First-principles data

Task: estimate the r2SCAN+rVV10 result for VPt2Al intermetallic [Fm-3m, no. 225].
Answer: net magnetic moment μ 0.59 μB/atom

Task: estimate the GGA-PBEsol result for CoPdNi2 intermetallic [R3m, no. 160] ((0001) in-plane biaxial strain of +2.4%, no out-of-plane cell relaxation).
Answer: net magnetic moment μ 0.88 μB/atom